## tin phosphide Sn$_{3}$P$_{4}$ in P$\bar{4}$3m, +0.8% biaxial strain in the (111) plane
mBJ results
hole mass (harmonic mean over directions): 0.389 m_e
median energy of the optical transitions: 4.000 eV

## cadmium beryllium oxide Cd$_{2}$Be$_{3}$O$_{5}$ in I$\bar{4}$m2
r2SCAN results
remark: doubtful
hole mass (harmonic mean over directions): 0.832 m_e

## cadmium tin oxide CdSn$_{2}$O$_{3}$ in P4mm
rev-vdW-DF2 results
remark: doubtful: the gap is so narrow that the bands may be inverted
hole mass (harmonic mean over directions): 0.800 m_e

## In3GaP4 in Amm2
PBEsol results
hole mass (harmonic mean over directions): 0.141 m_e

## alpha-nitrogen (N), -1.2% uniaxial strain along [110]
TASK results
remark: doubtful
hole mass (harmonic mean over directions): 8.771 m_e

## TiWO5 in Pmc21, +1.5% uniaxial strain along [100]
r2SCAN results
remark: doubtful
hole mass (harmonic mean over directions): 5.056 m_e

## Ca4SbS2Cl in I4/mmm
r2SCAN results
hole mass (harmonic mean over directions): 0.454 m_e
shear modulus (Hill average): 31.63 GPa
Young's modulus (Hill average): 77.35 GPa
elastic constant C11: 109.2 GPa
elastic constant C12: 18.31 GPa

## rubidium strontium tin telluride Rb$_{2}$SrSn$_{2}$Te$_{4}$ in C2/m
LAK results
remark: doubtful
hole mass (harmonic mean over directions): 0.571 m_e

## C$_{7}$H$_{8}$O$_{2}$Te in P$\bar{1}$, at 1 GPa
rVV10 results
hole mass (harmonic mean over directions): 1.766 m_e

## Ba4 O7 S1 Sn2 in C2/m
mBEEF results
remark: doubtful
hole mass (harmonic mean over directions): 1.047 m_e

## As4 Ga1 In7 P4 in Pm
r2SCAN results
hole mass (harmonic mean over directions): 0.108 m_e

## Ga4Se3S in Cm, +2.25% shear strain between [010] and [100]
r2SCAN+D3(BJ) results
hole mass (harmonic mean over directions): 0.359 m_e
energy relative to the unstrained cell: 0.417 meV/atom
shear stress: 0.240 GPa